DFT results

ScTaN2 [P63/mmc] | DFT (PBE) | shear modulus 196.1 GPa | Young's modulus 475 GPa
GdThAsO₂ [Cmce] | r2SCAN meta-GGA | volume 18.5 Å³/atom
Ca3(CN2)Te2 [C2/m] | DD-RSH-CAM with spin-orbit coupling | calculated excess of the least direct gap over the band gap by DD-RSH-CAM 0.05 eV
KBePO4 [Pna21] | r2SCAN meta-GGA | density 2.72 g/cm³ | energy above competing phases -85 meV/atom | cohesive energy 5.47 eV/atom